[ωB97M-V//ωB97X-D3(BJ)] gas-phase dissociation AlH(iBu)⁻ → AlH⁻ + iBu (remark: not checked against measurements): dissociation energy at 0 K = 2.70 eV
[binary-encounter-Bethe (BEB) theory on Hartree-Fock orbitals with an ωB97M-V threshold] gaseous In(NH3), name: ammineindium (remark: not checked against measurements): electron-impact ionization rate coefficient (Maxwellian electrons, kT = 2 eV) = 4.6e-15 m³/s, electron-impact ionization rate coefficient (Maxwellian electrons, kT = 3 eV) = 1.4e-14 m³/s, electron-impact ionization rate coefficient (Maxwellian electrons, kT = 5 eV) = 4e-14 m³/s, electron-impact ionization rate coefficient (Maxwellian electrons, kT = 10 eV) = 1.1e-13 m³/s